Calculated properties

| compound | system | theory | remark | result |
|---|---|---|---|---|
| Co substituting for Al at the (211) twin boundary in θ-CuAl$_2$ | solute coverage of one atom per 0.74 nm² | RPBE | not checked against measurements | solute binding energy at the most stable site relative to a substitutional site in bulk CuAl$_2$, negative if bound -0.87 eV |
| Cl substituting for Al at the coincidence interface of Al-terminated θ-CuAl2(001) with O-terminated α-quartz SiO2(0001) | one solute atom per 1.08 nm², matched at 3:5 surface cells, rotated by 15°, SiO2 strained by 3.5% and -0.4% | RPBE | not checked against measurements; an idealized interface, with no sites tried inside the SiO2; the partner has distorted; the solute relaxes over 1 Å off that site | solute binding energy at the most stable site relative to a substitutional site in bulk CuAl$_2$, negative if bound -2.67 eV |
| Cl substituting for Cu at the metastable form of the coincidence interface of Al-terminated θ-CuAl2(001) with N-terminated WC-type TaN(0001) | on the highest-compression Cu site, 1 solute per 1.08 nm², 3:15 surface-cell ratio, 15° in-plane rotation, TaN under 0.1% and -3.7% strain | r²SCAN | not checked against measurements; an idealized interface, with no sites tried inside the TaN; the clean interface may be only metastable; a lower structure may exist; the solute relaxes over 1 Å off that site | bulk-to-segregation-site energy difference for the solute, substitutional in bulk CuAl$_2$ as reference (negative = exothermic segregation) -0.92 eV |